First-principles data

According to HSE06-D3(BJ)//r2SCAN+rVV10, the ligand transfer F* + SiBr(CH3)3 → Br* + SiF(CH3)3, which hands Br to a top Li atom (originally bonded to 5 F) on (100) surface of LiF (surface unit cell of 1.18 nm²) (remark: r2SCAN+rVV10 missed its lab check on barriers; the product has a lower form) has an overall barrier (largest rise from any state to a later one, desorption included) of 1.87 eV.